DFT-PBEsol run on AgCuPdSn (Pmn21), (100) surface, 6.8 Å film finished: mean nearest-neighbour distance = 2.725 angstrom, film thickness (nucleus to nucleus) = 4.792 angstrom, minimum interatomic distance = 2.675 angstrom
DFT-PBEsol run on rutile-type zirconia, (001) surface, 4.8-Å-thick slab finished: mean nearest-neighbour distance = 2.002 angstrom, film thickness (nucleus to nucleus) = 3.096 angstrom, minimum interatomic distance = 1.987 angstrom
DFT-PBEsol run on GeSb2Te4 (GST124) (R-3m), (10-11) surface, 11.0-Å-thick slab finished: mean nearest-neighbour distance = 2.824 angstrom, film thickness (nucleus to nucleus) = 10.88 angstrom, minimum interatomic distance = 2.707 angstrom
DFT-PBEsol run on AlCu, film, in (10-10) orientation,, thickness ≈ 7 Å, indexed as {211} in the underlying cubic cell, Ru substituted for the outermost Cu finished: mean nearest-neighbour distance = 2.460 angstrom, out-of-plane distance between the outermost atoms = 6.475 angstrom, minimum distance d_min from a substitution site to any atom in the rest of the slab = 2.458 angstrom
DFT-PBEsol run on YFeNiSi2 (I-4m2), (100) surface, 7.7-Å-thick slab (remark: doubtful) finished: mean nearest-neighbour distance = 2.372 angstrom, film thickness (nucleus to nucleus) = 6.061 angstrom, minimum interatomic distance = 2.216 angstrom
DFT-PBEsol run on Cs2IrCl6 (cesium hexachloroiridate(IV)) (Fm-3m), (111) surface, 17.5-Å-thick slab finished: mean nearest-neighbour distance = 2.598 angstrom, film thickness (nucleus to nucleus) = 14.44 angstrom, minimum interatomic distance = 2.320 angstrom
DFT-r2SCAN run on ZnCo3Br8, atomically thin sheet finished: mean nearest-neighbour distance = 2.592 angstrom, out-of-plane distance between the outermost atoms = 2.877 angstrom, a-axis lattice constant = 7.493 angstrom, average distance from Co to its 6 nearest neighbors = 2.591 angstrom, average distance from Zn to its 6 nearest neighbors = 2.610 angstrom
DFT-PBEsol run on TiNiSi2 (Pmmn), (100) surface, 5.8-Å-thick slab finished: mean nearest-neighbour distance = 2.330 angstrom, film thickness (nucleus to nucleus) = 4.189 angstrom, minimum interatomic distance = 2.244 angstrom